DFT results

| crystal | space group | method | remark | result |
|---|---|---|---|---|
| AgAuF6 | R-3, no. 148 | r2SCAN+SOC | The undoped crystal's own electrons and holes change the coefficient by 10 μV/K or more up to 10¹⁸ per cm³ at 600 K and up to 10¹⁹ at 900 K, and the second set's often at heavier doping and lower temperature too. Those values hang on the gap, and on giving electrons and holes the same relaxation time. r2SCAN usually makes a gap too narrow. HSE06 gives these bands a gap of 1.39 eV | intrinsic conductivity normalised by the relaxation time τ at 600 K 0.017 ×10¹⁸ per Ω m s; intrinsic conductivity normalised by the relaxation time τ at 900 K 0.37 ×10¹⁸ per Ω m s |
| RbNdTe2 | R-3m, no. 166 | r2SCAN+SOC | - | intrinsic σ/τ along the a axis at 900 K 0.0038 ×10¹⁸ per Ω m s; σc/τ (undoped, 900 K) 0.0012 ×10¹⁸ per Ω m s |
| CaRh2B2 | Fddd, no. 70 | HSE06+SOC | - | intrinsic conductivity normalised by the relaxation time τ at 300 K 99 ×10¹⁸ per Ω m s; intrinsic conductivity normalised by the relaxation time τ at 600 K 100 ×10¹⁸ per Ω m s; intrinsic conductivity normalised by the relaxation time τ at 900 K 110 ×10¹⁸ per Ω m s |
| SbSe | Imm2 | r2SCAN+SOC | The undoped crystal's own electrons and holes change the coefficient by 10 μV/K or more up to 10²⁰ per cm³ at 300 K, up to 10²⁰ at 600 K and up to 10²⁰ at 900 K, and the second set's often at heavier doping and lower temperature too. Those values, of which some even have their sign reversed, hang on the overlap, and on giving electrons and holes the same relaxation time. r2SCAN can close a real gap. HSE06 gives these bands a gap of 0.02 eV | intrinsic conductivity normalised by the relaxation time τ at 300 K 4.1 ×10¹⁸ per Ω m s; intrinsic conductivity normalised by the relaxation time τ at 600 K 10 ×10¹⁸ per Ω m s; intrinsic conductivity normalised by the relaxation time τ at 900 K 20 ×10¹⁸ per Ω m s |
| rock salt AgF | - | HSE06+SOC | - | intrinsic conductivity normalised by the relaxation time τ at 900 K 0.0084 ×10¹⁸ per Ω m s |
| BeZnSn2As4 | I-4, no. 82 | r2SCAN+SOC | The undoped crystal's own electrons and holes change the coefficient by 10 μV/K or more up to 10¹⁸ per cm³ at 900 K, and the second set's often at heavier doping and lower temperature too. Those values hang on the gap, and on giving electrons and holes the same relaxation time. r2SCAN usually makes a gap too narrow. HSE06 gives these bands a gap of 1.09 eV | intrinsic σ/τ along the a axis at 600 K 0.0035 ×10¹⁸ per Ω m s; intrinsic σ/τ along the a axis at 900 K 0.079 ×10¹⁸ per Ω m s; σc/τ (undoped, 600 K) 0.0024 ×10¹⁸ per Ω m s; σc/τ (undoped, 900 K) 0.051 ×10¹⁸ per Ω m s |
| Bi2CuScS5 | Cmc2_1, no. 36 | r2SCAN+SOC | The undoped crystal's own electrons and holes change the coefficient by 10 μV/K or more up to 10¹⁸ per cm³ at 600 K and up to 10¹⁹ at 900 K, and the second set's often at heavier doping and lower temperature too. Those values, of which some even have their sign reversed, hang on the gap, and on giving electrons and holes the same relaxation time. r2SCAN usually makes a gap too narrow. HSE06 gives these bands a gap of 1.32 eV | intrinsic conductivity normalised by the relaxation time τ at 600 K 0.0045 ×10¹⁸ per Ω m s; intrinsic conductivity normalised by the relaxation time τ at 900 K 0.089 ×10¹⁸ per Ω m s |
| ordered CdTe0.25Se0.75 | P-43m, no. 215 | r2SCAN+SOC | The undoped crystal's own electrons and holes change the coefficient by 10 μV/K or more up to 10¹⁸ per cm³ at 900 K, and the second set's often at heavier doping and lower temperature too. Those values hang on the gap, and on giving electrons and holes the same relaxation time. r2SCAN usually makes a gap too narrow. HSE06 gives these bands a gap of 1.21 eV | intrinsic conductivity normalised by the relaxation time τ at 600 K 0.0014 ×10¹⁸ per Ω m s; intrinsic conductivity normalised by the relaxation time τ at 900 K 0.036 ×10¹⁸ per Ω m s |